FrCdI3 in C2/m; HISS+SOC; conduction-band effective mass 0.34 m0
Cd₂ZnS₂Te in Cm; PBEsol; conduction-band effective mass 0.09 m0
CaIn2TeS3 in C2; PBEsol; conduction-band effective mass 0.37 m0
CsRbH2Cl4 in I422; PBEsol; conduction-band effective mass 0.42 m0
ordered Cd₀.₄Hg₀.₆S₀.₆Se₀.₄ in Imm2; r2SCAN (remark: doubtful: the gap is so narrow that the bands may be inverted); conduction-band effective mass 0.03 m0
ordered PbS₀.₅Se₀.₅, 2D slab; PBEsol; conduction-band effective mass 0.13 m0
SnWMoS₆ in Cm; rev-vdW-DF2 (remark: doubtful: the gap is so narrow that the bands may be inverted); conduction-band effective mass 0.90 m0
Hf3ZrSn2S4Se8 in Cm; r²SCAN+D3(BJ) (remark: doubtful); conduction-band effective mass 0.47 m0
HfGeO₄ in I4₁/amd; MS2; conduction-band effective mass 0.44 m0
La₃YO₆ in Cm; r2SCAN; conduction-band effective mass 1.28 m0
RhAl₃S₆ in R3̄; rev-vdW-DF2; conduction-band effective mass 0.66 m0
ordered CdSiSb₁.₅As₀.₅ in C2; GLLB-SC; conduction-band effective mass 0.05 m0
Y₂SnTe₄ in C2/m; r2SCAN (remark: doubtful); conduction-band effective mass 0.30 m0
Al₅InP₂As₃Sb in Pmm2; PBEsol (remark: doubtful); conduction-band effective mass 0.32 m0
CsNa2Li3Bi2 in P3m1; r2SCAN; conduction-band effective mass 0.09 m0
PbZnCd₂SSe₃ in Pm; PBEsol; conduction-band effective mass 0.37 m0
SrCa2N2 in P-3m1; LDA; conduction-band effective mass 0.26 m0
IrSnSe in P21/c; mTASK; conduction-band effective mass 1.77 m0
ordered Cs₀.₅K₀.₅IO₃ in Pm; r2SCAN; conduction-band effective mass 0.56 m0
BaSr₂Zn₃O₆ in C2; PBEsol; conduction-band effective mass 0.36 m0
KAuTe₂ in P4/mbm; LDA; conduction-band effective mass 0.55 m0
SnC₅Si₂ in I4̄; GFN1-xTB (tight binding); conduction-band effective mass 0.96 m0
Cd4ZnO5 in R3m; HSE06; conduction-band effective mass 0.17 m0
WSSe in Pnma, sheet, 1 layer; HISS; conduction-band effective mass 0.27 m0
SnZnSeTe in P6₃mc; r²SCAN+rVV10; conduction-band effective mass 0.47 m0
La₃LuO₆ in Cm; PBEsol+D3(BJ); conduction-band effective mass 1.45 m0
ordered Cd₀.₂Hg₀.₈S₀.₄Se₀.₆ in Imm2; HSE06; conduction-band effective mass 0.03 m0
MgAs₃P in Pc; r²SCAN+rVV10; conduction-band effective mass 0.33 m0
ordered Hf₀.₂₅Zr₀.₇₅S₂ in P2/m; rVV10 (remark: doubtful); conduction-band effective mass 0.66 m0
ZrGeSSe₃ in Cmc2₁; rVV10 (remark: doubtful); conduction-band effective mass 0.44 m0
Ca2CdI6 in P-31m, sheet, 1 layer; r²SCAN+rVV10; conduction-band effective mass 0.79 m0
Pb₂MgN₆Ge₆O₆ in R3̄; r2SCAN; conduction-band effective mass 1.23 m0